When a C atom (in C2H6N; bonded to 3 H and N; one of 2 alike) of reacted Ta(NMe2)5 (split into C8H24N4Ta (on O) and C2H6N (on Si)) on dried a-SiO2 slab with a free OH coverage of 1.4 nm⁻² and strained Si exposed at the surface (coverage = 0.69/nm2) is calculated with r2SCAN on r2SCAN+rVV10 geometries (remark: one small patch, and a learned potential made the glass; the surface is metastable, as it has a lower form; other products may be lower), the ground-state q_Bader(C) is 0.42 e, the Bader charge on C in the core-hole state, including the charge of the hole is -0.75 e, the Bader electrons gained by the adsorbate upon core-hole creation (overestimates the charge transfer) is 0.09 and the range of initial-state C 1s core-level shifts among like atoms (max − min) is 0.13 eV.

We ran r2SCAN on r2SCAN+rVV10 geometries on a C atom (bonded to 3 H and Si; C-Si 1.86 Å; one of 2 alike) of intact adsorbed SiHMe3 on pristine Ru(0001) (coverage = 0.99/nm2) (remark: at best metastable, as a reacted form is lower) and found that its ground-state q_Bader(C) is -0.74 e, its Bader charge on C in the core-hole state, including the charge of the hole is -1.41 e, its Bader electrons gained by the adsorbate upon core-hole creation (overestimates the charge transfer) is 0.29 and its range of initial-state C 1s core-level shifts among like atoms (max − min) is 0.09 eV.

When a C atom (bonded to H, 2 C and Ru; one of 2 alike) of intact adsorbed RuCp2 on bare Mo(110) (coverage 0.89 per nm²) is calculated with r2SCAN on r2SCAN+rVV10 geometries (remark: partly dissociated, with a bond stretched by over 18%), the ground-state q_Bader(C) is -0.14 e, the Bader charge on C in the core-hole state, including the charge of the hole is -1.23 e and the Bader electrons gained by the adsorbate upon core-hole creation (overestimates the charge transfer) is 0.85.